Calculated properties

We ran HSE06 on Rb₂CaPbBr₆ (rubidium calcium lead bromide) (Fm3̄m, no. 225) and found that its electron effective mass m* is 0.43 m0.
When La₃Ir₇Pd₂ intermetallic (R3̄m, no. 166) is calculated with PBEsol, the mean density of states in a window of roughly ±0.4 eV centred on EF is 0.825 states/eV per atom, the shear modulus (VRH average) is 62.50 GPa, the VRH Young's modulus is 169.9 GPa, the elastic stiffness coefficient c11 is 295.1 GPa, the elastic stiffness coefficient c12 is 183.6 GPa and the elastic stiffness coefficient c13 is 132.7 GPa.
We ran r2SCAN+rVV10 on Sn₃HfS₃Se₅ (P3m1, no. 156) and found that its density ρ is 5.701 g/cm³, its mean nearest-neighbour distance is 2.638 Å, its lattice parameter a is 3.751 Å, its length of lattice vector c is 24.52 Å and its ⟨d⟩ from the Hf site to its 6 NNs is 2.616 Å.
When Be₂Zn₂STe₃ (R3m, no. 160) is calculated with GAM, the ΔEf is -0.1 eV atom⁻¹.
We ran SevenNet-0+D3(BJ) (machine-learned potential) on Be₂CuScTe₄ (beryllium copper scandium telluride) (Ama2, no. 40) and found that its shear modulus (VRH average) is 9.90 GPa, its VRH Young's modulus is 27.79 GPa, its highest zone-center phonon frequency of the computed cell is 415.0 cm^-1, its E − E(I4̄2m ordering) is 1.972 meV atom⁻¹, its νH is 0.403 and its aggregate compressional wave velocity VP is 3.431 km s⁻¹.
When AlGaSSe2 (P1) is calculated with PET-OMat-S (machine-learned potential), the shear modulus (VRH average) is 18.94 GPa, the VRH Young's modulus is 46.02 GPa, the highest zone-center phonon frequency of the computed cell is 467.1 cm^-1, the E − E(Pmm2 ordering) is 0.826 meV atom⁻¹, the νH is 0.215 and the aggregate compressional wave velocity VP is 3.948 km s⁻¹.
We ran HSE12s on La₄Zr₃TiBi₂Sb₂ (C2, no. 5) and found that its calculated energy gap is 0.0 eV.
We ran WC on LuNbO₄ (lutetium niobium oxide) (I4₁/amd, no. 141) and found that its electron effective mass m* is 1.00 m0.